Within r²SCAN, an O atom (bonded to 2 In and 1 Zn; 3.09 Å from the defect) at an O vacancy (charge 0; the missing O was bonded to 3 In and 1 Zn; nearest metals In at 1.7 Å, Zn at 2.0 Å, In at 2.5 Å, In at 2.9 Å and In at 2.9 Å) in low-density a-InGaZnO₄ (ρ = 5.53 g/cm³) (remark: not checked against measurements; a learned potential made the glass; with the core hole its sign may differ) is found to have an initial-state ΔBE(O 1s) vs. the O mean in the defect-free film of 0.11 eV and an O 1s binding energy shift in the initial-state approximation, relative to the same atom without the defect of 0.30 eV.